Calculated properties

compound, symmetry, case, functional, dNN(Ir–Te) at q = +1 [angstrom], "Ir off-site displacement, q = +1 [angstrom]", dNN(Ir–Ge) at q = -3 [angstrom], "Ir off-site displacement, q = -3 [angstrom]"
alpha-germanium(II) telluride, R3m, Ir replacing Ge, DD-RSH-CAM, 2.67, 0.28, 2.45, 2.99